Calculated properties

Crystal, Symmetry, Theory, Result
ScPtIn, P-62m, DFT-r2SCAN, mean Bader basin volume (Sc) 11.3 Å³; mean Bader basin volume (Pt) 26.8 Å³; mean Bader basin volume (In) 20.1 Å³
B4 Lu1 Ta1, Immm, DFT-r2SCAN, mean Bader basin volume (Lu) 11.2 Å³; mean Bader basin volume (Ta) 12.5 Å³; mean Bader basin volume (B) 8.8 Å³
As3 Pd6 Si1 Sr1, P-6m2, DFT-r2SCAN, mean Bader basin volume (Sr) 16.9 Å³; mean Bader basin volume (Pd) 17.0 Å³; mean Bader basin volume (Si) 11.5 Å³; mean Bader basin volume (As) 18.2 Å³
Cl4 Tl2 V1, I4/mmm, r2SCAN+U+rVV10, mean Bader basin volume (Tl) 31.6 Å³; mean Bader basin volume (V) 10.9 Å³; mean Bader basin volume (Cl) 28.5 Å³
Ba3PaF10, Cmcm, DFT-r2SCAN, mean Bader basin volume (Ba) 23.9 Å³; mean Bader basin volume (Pa) 16.0 Å³; mean Bader basin volume (F) 14.8 Å³
Al3 La1 Mg9, C2/m, DFT-r2SCAN, mean Bader basin volume (La) 28.7 Å³; mean Bader basin volume (Mg) 11.2 Å³; mean Bader basin volume (Al) 49.9 Å³
Ba3 Ga9 Pd2, Immm, DFT-r2SCAN, mean Bader basin volume (Ba) 27.4 Å³; mean Bader basin volume (Pd) 22.5 Å³; mean Bader basin volume (Ga) 21.5 Å³
orthorhombic zinc silicon nitride, Pna2_1, DFT-r2SCAN, mean Bader basin volume (Zn) 10.1 Å³; mean Bader basin volume (Si) 3.2 Å³; mean Bader basin volume (N) 13.9 Å³
Am4 Br6 O1, P6_3mc, r2SCAN+rVV10, mean Bader basin volume (Am) 22.9 Å³; mean Bader basin volume (O) 13.5 Å³; mean Bader basin volume (Br) 32.9 Å³
Cs1 F6 K2 Ti1, P2_1/c, r2SCAN+U, mean Bader basin volume (Cs) 36.1 Å³; mean Bader basin volume (K) 19.8 Å³; mean Bader basin volume (Ti) 8.1 Å³; mean Bader basin volume (F) 16.9 Å³
Ag1 Bi2 Fr5, R-3m, r2SCAN+rVV10, mean Bader basin volume (Fr) 46.8 Å³; mean Bader basin volume (Ag) 34.7 Å³; mean Bader basin volume (Bi) 61.5 Å³
germanium selenide (GeSe), I4/m, r2SCAN+rVV10, mean Bader basin volume (Ge) 21.8 Å³; mean Bader basin volume (Se) 28.9 Å³
Pd3 Pt1 V1, Cmcm, DFT-r2SCAN, mean Bader basin volume (V) 9.7 Å³; mean Bader basin volume (Pd) 15.3 Å³; mean Bader basin volume (Pt) 17.8 Å³
Ca1 P4 U3, Cmmm, DFT-r2SCAN, mean Bader basin volume (Ca) 13.4 Å³; mean Bader basin volume (U) 21.3 Å³; mean Bader basin volume (P) 27.8 Å³
C8H14O4, P2_1/c, r2SCAN+rVV10, mean Bader basin volume (C) 7.2 Å³; mean Bader basin volume (H) 5.8 Å³; mean Bader basin volume (O) 16.7 Å³
Ge1 Sb2 Ti5, I4/mcm, DFT-r2SCAN, mean Bader basin volume (Ti) 12.5 Å³; mean Bader basin volume (Ge) 21.0 Å³; mean Bader basin volume (Sb) 28.4 Å³
Bi1 Mg4 Pd15, P4/mmm, DFT-r2SCAN, mean Bader basin volume (Mg) 5.4 Å³; mean Bader basin volume (Pd) 18.1 Å³; mean Bader basin volume (Bi) 18.1 Å³
Y6Pd2Si, P-62m, DFT-r2SCAN, mean Bader basin volume (Y) 19.9 Å³; mean Bader basin volume (Pd) 37.0 Å³; mean Bader basin volume (Si) 36.8 Å³
τ-boride Ta2Ni21B6, -, DFT-r2SCAN, mean Bader basin volume (Ta) 12.9 Å³; mean Bader basin volume (Ni) 10.2 Å³; mean Bader basin volume (B) 7.1 Å³
Ba4PtAu2, C2/m, DFT-r2SCAN, mean Bader basin volume (Ba) 36.6 Å³; mean Bader basin volume (Pt) 43.9 Å³; mean Bader basin volume (Au) 46.2 Å³
Au1 Ga1 Zn1, F-43m, DFT-r2SCAN, mean Bader basin volume (Au) 24.5 Å³; mean Bader basin volume (Zn) 14.4 Å³; mean Bader basin volume (Ga) 16.1 Å³
La8Sn3Te4S, R-3m, r2SCAN+rVV10, mean Bader basin volume (La) 24.8 Å³; mean Bader basin volume (Sn) 43.7 Å³; mean Bader basin volume (Te) 43.6 Å³; mean Bader basin volume (S) 33.2 Å³
Ca2 O4 Pt1, Pbca, DFT-r2SCAN, mean Bader basin volume (Ca) 11.8 Å³; mean Bader basin volume (Pt) 12.4 Å³; mean Bader basin volume (O) 13.2 Å³
BaGe2O5, Cmce, DFT-r2SCAN, mean Bader basin volume (Ba) 21.5 Å³; mean Bader basin volume (Ge) 6.9 Å³; mean Bader basin volume (O) 12.6 Å³